Simulation summary

formula  space group  system  theory  remark  result
amorphous In-Ga oxide (In:Ga = 2:1)  -  O atom (bonded to 2 In and 1 Ga; 2.99 Å from the defect) at an O vacancy holding one H (charge +1; as H on metal; the missing O was bonded to 2 In and 2 Ga; nearest metals Ga at 2.0 Å, In at 2.0 Å, In at 2.2 Å, Ga at 2.5 Å and Ga at 3.7 Å)  DFT (r2SCAN)  not checked against measurements; a learned potential made the glass; without the cell's charged background, about 0.2 eV higher per unit of positive charge; with the core hole its sign may differ  initial-state O 1s core-level binding energy shift relative to the O average in the defect-free film -0.59 eV; O 1s BE shift (initial state only, same atom, defective minus pristine) 0.08 eV
(0001) surface of β-Si₃N₄ bearing 6.0 NH₂ and 6.0 NH per square nanometer  -  band of the scissor of NH2 bonded to Hf (mixed with the scissor of NH2 bonded to Hf and Si; 3 modes per cell) at the reacting site before the step N-H* + N-Hf(NH2)3* → (N)2Hf(NH2)2* + NH3 (earlier: HfCl4 binds at N-H and loses Cl as HCl, then NH3 replaces the grafted group's Cl with NH2, releasing HCl (three times)), cell covering 1.5 square nanometres  DFT (PBEsol)  not checked against measurements; rough, from few k-points  IR intensity per cell summed over both in-plane directions 82 km/mol
hexagonal ZnS (10-10)  P6₃mc, hexagonal  WZ phase, relaxed (1×1) slab of thickness 19.8 Å, interlayer distance at the cut 2.20 Å, both surfaces Zn–S terminated  DFT (r2SCAN)  may be a surface state  ionization potential (IP) of the highest occupied state 6.24 eV
the gas-phase ion-pair formation e⁻ + SePh2 → SePh⁻ + Ph⁺ + e⁻  -  -  B2GP-PLYP-D3(BJ)//ωB97X-D3(BJ)  not checked against measurements  0 K thermochemical threshold energy 9.09 eV
metal-ferroelectric-metal stack of (001)-oriented P4mm PbTiO₃ and Fe(001) electrodes at zero bias  -  thickness 17 cation planes, terminated by TiO₂, body-centered cubic iron strained to match the ferroelectric, abrupt junctions, single-domain state  r2SCAN+rVV10  not checked against measurements; carriers spilled into the film in r2SCAN+rVV10, so barriers and fields reflect a pinned band edge, not the interface  out-of-plane polarization of the mid-film structure, evaluated at zero field 83.7 μC/cm2; electric displacement field at the center of the film 82.9 μC/cm2
Si(100)-(2×1) fully terminated by H–Si–Si–NH₂ dimers, all oriented the same way along the row  -  reaction N-H* + SiH2(NEt2)2 → N-SiH2(NEt2)* + HNEt2 (first ligand exchange), calculated in a cell of 1.18 square nanometers  rev-vdW-DF2//r2SCAN+rVV10  r2SCAN+rVV10 missed its lab check on barriers; a higher saddle may lie on the way; crowded by its periodic images  activation energy from the adsorbed state 0.94 eV; transition state energy E_TS referenced to the non-interacting reactants 0.27 eV; overall barrier E_b (biggest climb from any state to a downstream state, up to and including desorption) 0.94 eV
amorphous In-Ga-Zn oxide (In:Ga:Zn = 1:4:1)  -  Ga atom (bonded to 4 O; 3.08 Å from the defect) at an O vacancy holding one H (charge +1; as H on metal; the missing O was bonded to 1 In and 2 Ga; nearest metals Ga at 2.0 Å, In at 2.1 Å, Ga at 2.2 Å, Ga at 3.1 Å and In at 3.6 Å)  LAK on r2SCAN geometries  such values missed their lab check; a learned potential made the glass  ⁷¹Ga quadrupolar coupling constant C_Q 21.6 MHz
Si0.5Ge0.5(100)-(2×1), with one Cl on each dimer atom  -  one impact of a neutral 50 eV Ar atom, incident along the normal, aimed at a point 0.1 Å from the highest Si atom, on a line that passes 0.64 Å from Cl 1.9 Å above the top and 0.10 Å from Si at the top, slab at 0 K, depths below the host's highest atom, negative above it  r2SCAN molecular dynamics  one trajectory, not a mean  E_kin,slab(t = 0.8 fs) 0.00 eV; E_kin,slab(t = 5 fs) 0.00 eV; E_kin,slab(t = 9.2 fs) 0.01 eV; E_kin,slab(t = 13.5 fs) 0.29 eV; E_kin,slab(t = 18.5 fs) 6.19 eV; E_kin,slab(t = 26 fs) 28.96 eV
B3 AlSb  -  substitutional iron on the aluminum site (Fe_Al), uncharged, 5 unpaired e⁻  PBEsol (partly with r2SCAN force constants) + T-matrix and Boltzmann transport  the same calculation in r2SCAN missed its lab check; leaves out scattering by the defect's spin or reorientation  300 K lattice thermal conductivity at a defect density of 1E17 cm-3 40.7 W/m·K; 300 K lattice thermal conductivity at a defect density of 1E18 cm-3 40.5 W/m·K; κ_lat(300 K) at a defect concentration of 1×10¹⁹ cm⁻³ 38.3 W/m·K; lattice thermal conductivity at room temperature for a defect concentration of 1 × 10²⁰ cm⁻³ 27.1 W/m·K; κ_lat(300 K) at a defect concentration of 1×10²¹ cm⁻³ 11.4 W/m·K
(Ba, W) co-doped monoclinic ZrO₂ (P21/c) with 3.12% Ba and 3.12% W on the cation sites  -  zero external stress, random alloy modelled by one Zr₃₀BaWO₆₄ SQS  r2SCAN+rVV10  not checked against measurements  shortest axis of the pseudocubic unit cell 5.145 angstrom; b_pc (a_pc ≤ b_pc ≤ c_pc) 5.252 angstrom; longest pseudocubic lattice parameter 5.275 angstrom
amorphous Si₂N₂O surface with 1.7 NH₂/nm², 3.4 OH/nm² and 3.4 NH/nm²  -  etch step (*N)(*O)2Si(NH2) + HF(g) + HF(g) → (*N)(*O)2SiF + HF(g) + NH3(g) (HF replacing NH2, with a second HF as the proton's relay), fourfold-coordinated Si, initially 1.63/1.64 Å from its O neighbors and 1.71/1.72 Å from its N neighbors, 1.71 Å bond dissociates, 1.18 nm² simulation cell  RPBE//r2SCAN+rVV10  not checked against measurements; one patch of a glass that a learned potential made; one site of one small amorphous model; the surface is metastable, as it has a lower form  total adsorption energy of the two co-adsorbed reactants (negative for exothermic adsorption) -1.01 eV
a-Ga-Zn-O (cation ratio Ga:Zn = 1:2)  -  O atom (neighbours Ga at 1.88 Å (which has 4 O), Ga at 1.88 Å (4 O), Zn at 1.95 Å (4 O)), non-defective cell, melt-quench realization 5  DFT (r2SCAN)  not checked against measurements; a learned potential made the glass  initial-state O 1s core-level binding energy shift relative to the O average in the defect-free film 0.11 eV
adlayer of Cp on Al/Cu-terminated θ-CuAl2(101)  -  1.41 nm² of surface per periodic cell  optB88-vdW//rev-vdW-DF2  not checked against measurements; the surface itself rearranges  average formation energy per adsorbate at a coverage of 5.0 nm⁻², relative to gas-phase CH₄ and H₂ 5.76 eV
OH-covered a-SiO₂ with 4.1 OH nm⁻²  -  reaction O-H* + O-WCl5* → (O)2WCl4* + HCl (later ligand exchange; following O-H* + WCl6 → O-WCl5* + HCl; the grafted W is bonded to one O of the surface), cell cross-section 1.45 nm² parallel to the surface  r2SCAN+rVV10  may be largely strain; one patch of a glass that a learned potential made  ZPE(separated products) − ZPE(initial state) -0.14 eV
c-In₂O₃  -  molybdenum–hydrogen defect pair (Mo_In–Hᵢ), In site surrounded by 6 O atoms averaging 2.19 Å away, m_tot(q = +3) = 1 μB, m_tot(q = +2) = 2 μB  DFT (r2SCAN)  the pair isn't bound at some charges; the host also self-traps holes; from an extrapolated curve; such barriers missed their lab check, and real ones can be far lower  classical hole-capture energy barrier from the crossing of the configuration-coordinate curves, initial charge +2 0.08 eV; hole capture barrier from Marcus theory (initial charge state +2) 0.10 eV
zinc-blende GaSb  F-43m  Ga on Sb's site, in its lowest form at each charge  hybrid DFT (HSE06)  the spin is unsure; not checked against measurements  biaxial strain coefficient of the formation energy, (001) plane, tensile strain positive, charge state q = 0 2 meV/%; lowest slope of formation energy vs. tensile strain among defect orientations, uniaxial stress along [110], charge 0 -21 meV/%; highest slope of formation energy vs. tensile strain among defect orientations, uniaxial stress along [110], charge 0 23 meV/%